Formula; Symmetry; Functional; net magnetic moment μ [Bohr magnetons per atom]
Cd2Zn2PSeSBr; P2_1; r2SCAN; 0.0